Within r²SCAN+rVV10, Sn(110) (I41/amd)/LaS(100) (Fm-3m), coincidence cell 2 is found to have a work of separation (WoS) of 1.19 J/m2, a minimum atom–atom distance between film and substrate of 3.27 angstrom and a contact potential difference Φ(film) − Φ(substrate) of 2.48 eV.
Re(0001) (P63/mmc)/Li2Se(111) (Fm-3m) was studied in r²SCAN+rVV10 (remark: this method failed a lab check: work of separation), where its work of separation (WoS) equals 0.865 J/m2.